Calculated properties

1. ATO-framework SiO2 at T = 313 K and P = 3.4 bar, CF4 as the sole adsorbate: PBE-D4 migration barrier through the crystal 1.04 RT